Simulation summary

- bare Ru(0001) vs. a-HfO$_{2}$ (6.7 OH/nm²), initial uptake of bis(ethylcyclopentadienyl)ruthenium after the inhibitor butylphosphonic acid (100 Pa; a layer with a one-molecule gap in each cell wherever it stays), precursor at 10 Pa: transition-state theory on r2SCAN+rVV10 (no better than guessing on published processes) (remark: this method missed its lab check on sticking probabilities; first steps on ideal surfaces, not a film's selectivity; one patch of a glass that a learned potential made; this approach missed its lab check on selectivity; uptake on HfO2 is rough; uptake on Ru(0001) is rough) log10 of the uptake rate on Ru(0001) over that on HfO2 (250 °C) -3.4